Simulation summary

With DFT-r2SCAN, we obtain for monoclinic BaLa2Ir2H12Te (No. 12) an E_form of -0.77 eV atom⁻¹.
Calculations on monoclinic Tl2InCr2NbSe8 (No. 12) with DFT-r2SCAN yield an E_form of -0.72 eV atom⁻¹.
With DFT-r2SCAN, we obtain for tetragonal Zn2SnSiAs4 (No. 82) an E_form of -0.26 eV atom⁻¹.
Calculations on rhombohedral TlAgO2 (No. 166) with DFT-r2SCAN yield an E_form of -0.55 eV atom⁻¹.